crystal & case & theory & remark & ⁷¹Ga QCC (C_Q) [MHz] \\
\hline
amorphous-phase Ga$_2$O$_3$ & Ga atom (bonded to 5 O; 3.53 Å from the defect) at an O vacancy with one H 3.0 Å away (charge -1; as H on metal; the missing O was bonded to 3 Ga; the metals nearest to the vacant site are Ga at 1.0 Å, Ga at 1.8 Å, Ga at 2.5 Å, Ga at 3.0 Å and Ga at 3.2 Å) & LAK on r2SCAN geometries & such values missed their lab check; a learned potential made the glass; metals trap two of the electrons; includes a lasting rearrangement of the glass & 20.1 \\